Computed values

An O atom (bonded to 2 In, 1 Ga and 1 Zn; 2.83 Å from the defect) at an O vacancy (charge 0; the missing O was bonded to 2 In and 2 Ga; nearest metals Ga at 1.5 Å, Ga at 1.7 Å, In at 2.3 Å, In at 2.4 Å and Ga at 3.4 Å) in amorphous In-Ga-Zn-O (In:Ga:Zn = 4:1:1) was studied in r2SCAN meta-GGA (remark: such values missed their lab check; a learned potential made the glass; the structure isn't a minimum in HSE06), where its C_Q(¹⁷O) equals -1.86 MHz and its asymmetry parameter η of the electric field gradient tensor equals 0.32.

A F(O)-Si(Zr) pair in baddeleyite (ZrO2) (in its lowest form at each charge) was studied in HSE06 hybrid DFT (remark: not checked against measurements), where its shift of the defect formation energy on -1.5% hydrostatic volume change, q = -1, Fermi level pinned at the valence band maximum equals 155 meV, its shift of the defect formation energy on +1.5% hydrostatic volume change, q = -1, Fermi level pinned at the valence band maximum equals -140 meV, its strain-induced shift in formation energy under -2% in-plane biaxial strain on (001), q = -1, EF = E_VBM equals 120 meV, its strain-induced shift in formation energy under +2% in-plane biaxial strain on (001), q = -1, EF = E_VBM equals -255 meV, its formation energy change ΔE_form at the VBM for defect charge -1 (uniaxial stress ∥ [100], -1% strain) equals 96 meV and its formation energy change ΔE_form at the VBM for defect charge -1 (uniaxial stress ∥ [100], +1% strain) equals -102 meV.

Within r2SCAN on HSE06 geometries, the v(O) defect in A-La2O3 (charge +1, spin 1/2, on the O site with 6 La at a mean 2.73 Å, about D3d symmetry, nucleus: O with 4 La at 2.37 to 2.40 Å, 2.4 Å from the atom with the most spin, mean of 6 alike) (remark: in a test radical the isotropic part was over 25% off the all-electron value) is found to have an isotropic hyperfine interaction with the oxygen-17 nucleus of -1.24 MHz and an axial component of the ¹⁷O hyperfine tensor, (A∥ − A_iso)/2 of -0.30 MHz.

Within LAK on r2SCAN geometries, a Ga atom (bonded to 5 O; 3.66 Å from the defect) at interstitial H (charge +1; as a hydroxyl; nearest metals Ga at 2.3 Å, Zn at 2.6 Å, In at 2.8 Å, In at 2.9 Å and In at 3.0 Å) in InGaZnO4 in the amorphous state (remark: such values missed their lab check; a learned potential made the glass; includes a lasting rearrangement of the glass) is found to have a ⁷¹Ga quadrupolar coupling constant C_Q of 5.8 MHz.